Simulation summary

| crystal | case | functional | remark | result |
|---|---|---|---|---|
| reactant complex of the gas-phase reaction Hf(CH3O)3Cp + C6H5OH → Hf(OC6H5)(CH3O)2Cp + CH3OH | singlet; second reactant: a molecular model of a phenolic hydroxyl; surface modeled: an oxidised carbon mask, or a resist | ωB97X-D3(BJ) | - | H–O separation for the bond created by the reaction 1.72 Å; H–O Mayer BO (bond made in the reaction) 0.09 |
| product complex of the gas-phase reaction Hf(CH3O)3Cp + SiF(OH)(OSiH3)2 → Hf(OSiF(OSiH3)2)(CH3O)2Cp + CH3OH | singlet; second reactant: a molecular model of a silanol beside a fluoride; surface modeled: silica | ωB97X-D3(BJ) | - | H–O separation for the bond created by the reaction 0.97 Å; H–O Mayer BO (bond made in the reaction) 0.91 |
| gas-phase reaction MoO2Br2 + Si(OH)(CH3)(OSiH3)2 → MoO(OSi(CH3)(OSiH3)2)(OH)Br2 | second reactant: a molecular model of a silanol beside a methyl; surface modeled: a low-k organosilicate | ωB97X-D3(BJ) | the new group bends back onto the metal, which a surface may not allow | interatomic distance of the former H–O bond in the product 4.01 Å; Mayer bond order (MBO) of the cleaved H–O bond in the product 0.00; d(Mo–O) of the new bond in the product 1.86 Å; MBO of the newly formed Mo–O bond in the product 1.01; d(H–O) of the new bond in the product 0.97 Å; MBO of the newly formed H–O bond in the product 0.91 |
| transition state of the gas-phase reaction MoO2Br2 + HOSiH2OSiH2OH → MoO(OSiH2OSiH2OH)(OH)Br2 | singlet path; second reactant: a molecular model of a pair of neighbouring silanols; surface modeled: silica | ωB97X-D3(BJ) | another of the model's groups binds in the highest saddle, which may lie too low | breaking H–O bond length 1.27 Å; MBO(H–O) for the breaking bond 0.36; interatomic distance R(Mo-O) of the incipient bond 2.14 Å; Mayer bond order of the incipient Mo···O bond 0.54; interatomic distance R(H-O) of the incipient bond 1.16 Å; Mayer bond order of the incipient H···O bond 0.54 |
| the reactant complex of the gas-phase reaction Hf(CH3O)(MeCp)2(CH3) + HOSiH2OSiH2OH → Hf(OSiH2OSiH2OH)(MeCp)2(CH3) + CH3OH | singlet; second reactant: a molecular model of a pair of neighbouring silanols; surface modeled: silica | ωB97X-D3(BJ) | - | H–O separation for the bond created by the reaction 1.79 Å; H–O Mayer BO (bond made in the reaction) 0.07 |
| pre-reactive complex for CH₃CH₂OH + cyclo-(OSiH₂OSiH₂) → CH₃CH₂OSiH₂OSiH₂OH (gas phase) | singlet; second reactant: a molecular model of a siloxane ring of two Si; surface modeled: silica | ωB97X-D3(BJ) | - | r(H–O) of the scissile bond 0.97 Å; Mayer bond order of the reaction's scissile H–O bond 0.94; r(Si–O) of the scissile bond 1.70 Å; Mayer bond order of the reaction's scissile Si–O bond 0.98; H–O separation for the bond created by the reaction 2.13 Å; H–O Mayer BO (bond made in the reaction) 0.02 |
| gas-phase reaction MoOF4 + Si(OH)2(OSiH3)2 → Mo(OSi(OH)(OSiH3)2)(OH)F4 | second reactant: a molecular model of a geminal silanol; surface modeled: silica | ωB97X-D3(BJ) | - | interatomic distance of the former H–O bond in the product 3.45 Å; Mayer bond order (MBO) of the cleaved H–O bond in the product 0.00; d(Mo–O) of the new bond in the product 1.79 Å; MBO of the newly formed Mo–O bond in the product 1.16; d(H–O) of the new bond in the product 0.97 Å; MBO of the newly formed H–O bond in the product 0.93 |
| reactant complex of the gas-phase reaction H2O + Si(OH)3(Si(OH)3) → SiH(OH)3 + Si(OH)4 | singlet; second reactant: a molecular model of an oxygen vacancy, which is an Si-Si bond; surface modeled: silica | ωB97X-D3(BJ) | - | r(H–O) of the scissile bond 0.98 Å; Mayer bond order of the reaction's scissile H–O bond 0.97; breaking Si–Si bond length 2.33 Å; Si–Si Mayer bond order (breaking bond) 0.87; H–Si separation for the bond created by the reaction 3.05 Å; H–Si Mayer BO (bond made in the reaction) 0.00 |
| reactant complex of the gas-phase reaction Hf(CH3O)3Cp + B(OH)(OSiH3)2 → Hf(OB(OSiH3)2)(CH3O)2Cp + CH3OH | singlet; second reactant: a molecular model of boron's hydroxyl; surface modeled: silica | ωB97X-D3(BJ) | - | H–O separation for the bond created by the reaction 2.73 Å; H–O Mayer BO (bond made in the reaction) 0.00 |
| the transition state of the gas-phase addition MoOCl4 + H2O → Mo(OH)2Cl4 | singlet path | ωB97X-D3(BJ) | - | breaking H–O bond length 1.29 Å; MBO(H–O) for the breaking bond 0.33; interatomic distance R(Mo-O) of the incipient bond 2.06 Å; Mayer bond order of the incipient Mo···O bond 0.74; interatomic distance R(H-O) of the incipient bond 1.15 Å; Mayer bond order of the incipient H···O bond 0.55 |
| gas-phase reaction MoO2Br2 + SiF(OH)(OSiH3)2 → MoO(OSiF(OSiH3)2)(OH)Br2 | second reactant: a molecular model of a silanol beside a fluoride; surface modeled: silica | ωB97X-D3(BJ) | - | interatomic distance of the former H–O bond in the product 4.10 Å; Mayer bond order (MBO) of the cleaved H–O bond in the product 0.00; d(Mo–O) of the new bond in the product 1.84 Å; MBO of the newly formed Mo–O bond in the product 0.96; d(H–O) of the new bond in the product 0.97 Å; MBO of the newly formed H–O bond in the product 0.93 |
| gas-phase reaction Ru(cymene) + Si(OH)(NH2)3 → RuH(OSi(NH2)3)(cymene) | second reactant: a molecular model of a silanol on nitride; surface modeled: silicon nitride; cymene: p-cymene | ωB97X-D3(BJ) | - | R_H–O (reacting bond in reactant 2) 0.96 Å; Mayer bond order of the second reactant's reacting hydrogen–oxygen bond 0.94 |